r²SCAN gives orthorhombic CaRh₅P₂ (space group No. 71) a nearest neighbours (Rh–P) of 2.25 Å and a nearest neighbours (Ca–Rh) of 3.13 Å.
r²SCAN predicts that tetragonal Zr₄AlAs (space group No. 124) has a nearest neighbours (Al–Al) of 2.75 Å, a nearest neighbours (As–As) of 2.75 Å and a nearest neighbours (Zr–As) of 2.84 Å.
r²SCAN predicts that rhombohedral Fr₂NaRh₃F₁₂ (space group No. 166) has a nearest neighbours (Rh–F) of 1.96 Å, a nearest neighbours (Na–F) of 2.25 Å and a nearest neighbours (Fr–F) of 3.12 Å.
r²SCAN gives cubic Cu₃CoS₄ (space group No. 215) a nearest neighbours (Co–S) of 2.24 Å and a nearest neighbours (Cu–S) of 2.27 Å.
r2SCAN+rVV10 gives monoclinic C₇H₅ClN₂O (space group No. 14) a nearest neighbours (H–N) of 1.01 Å, a nearest neighbours (C–H) of 1.08 Å, a nearest neighbours (C–N) of 1.31 Å, a nearest neighbours (C–C) of 1.37 Å, a nearest neighbours (C–O) of 1.37 Å and a nearest neighbours (C–Cl) of 1.75 Å.
r²SCAN predicts that orthorhombic Sc₆PdC₄ (space group No. 63) has a nearest neighbours (Sc–C) of 2.18 Å and a nearest neighbours (Sc–Pd) of 2.72 Å.
r²SCAN gives Ga5As2PS3 (space group Pmm2) a nearest neighbours (Ga–S) of 2.21 Å, a nearest neighbours (Ga–P) of 2.36 Å and a nearest neighbours (Ga–As) of 2.41 Å.
r²SCAN gives cubic NiAuSb (space group No. 216) a nearest neighbours (Ni–Au) of 2.61 Å and a nearest neighbours (Ni–Sb) of 2.61 Å.
r2SCAN+rVV10 gives trigonal CaInP (space group No. 156) a nearest neighbours (In–P) of 2.68 Å and a nearest neighbours (Ca–P) of 2.83 Å.
r²SCAN predicts that orthorhombic Ca₃RhAg₂ (space group No. 65) has a nearest neighbours (Ca–Rh) of 2.99 Å and a nearest neighbours (Ca–Ag) of 3.05 Å.
r²SCAN gives cubic TaCoRuZn (space group No. 216) a nearest neighbours (Co–Zn) of 2.60 Å, a nearest neighbours (Ta–Co) of 2.60 Å and a nearest neighbours (Ta–Ru) of 2.60 Å.
r²SCAN gives orthorhombic Nb₁₂Ga₃Ge (space group No. 47) a nearest neighbours (Nb–Nb) of 2.55 Å, a nearest neighbours (Nb–Ge) of 2.87 Å and a nearest neighbours (Nb–Ga) of 2.88 Å.
r²SCAN gives TlNO₃-III (space group No. 62) a nearest neighbours (N–O) of 1.24 Å and a nearest neighbours (Tl–O) of 2.91 Å.
r²SCAN gives monoclinic Ti₄Ta₂Ga₃C₃ (space group No. 15) a nearest neighbours (Ti–C) of 2.11 Å, a nearest neighbours (Ta–C) of 2.13 Å and a nearest neighbours (Ti–Ga) of 2.79 Å.
r²SCAN predicts that K2SrPuO4 (space group P2/m) has a nearest neighbours (Pu–O) of 2.17 Å, a nearest neighbours (Sr–O) of 2.50 Å and a nearest neighbours (K–O) of 2.73 Å.
r²SCAN predicts that triclinic AgGa₃Al₃ (space group No. 2) has a nearest neighbours (Ag–Al) of 2.79 Å, a nearest neighbours (Ga–Al) of 2.79 Å and a nearest neighbours (Ga–Ga) of 2.81 Å.